First-principles data

| compound | symmetry | method | result |
|---|---|---|---|
| orthorhombic sodium hydrogen cyanamide (NaCN2H) | Pbcm | r2SCAN | rate of change of the band gap with pressure 109 meV/GPa; computed band gap volume deformation potential -3.12 eV; computed change in the smallest direct energy gap per unit volumetric strain -3.12 eV; inverse volume compressibility 28.6 GPa |
| tetragonal SrBaO2 | P4/mmm | r2SCAN | rate of change of the band gap with pressure -39.2 meV/GPa; computed band gap volume deformation potential 3.25 eV; computed change in the smallest direct energy gap per unit volumetric strain 3.27 eV; inverse volume compressibility 82.9 GPa |
| triclinic C6H8F5NS | P-1 | r2SCAN+rVV10 | rate of change of the band gap with pressure -47.5 meV/GPa; computed band gap volume deformation potential 0.65 eV; computed change in the smallest direct energy gap per unit volumetric strain 0.66 eV; inverse volume compressibility 13.6 GPa |
| triclinic AgAs2F12 | P-1 | r2SCAN+rVV10 | rate of change of the band gap with pressure -38.8 meV/GPa; computed band gap volume deformation potential 0.89 eV; computed change in the smallest direct energy gap per unit volumetric strain 0.94 eV; d ln μ/d ln V of the magnetic moment μ 0.02; inverse volume compressibility 23.0 GPa |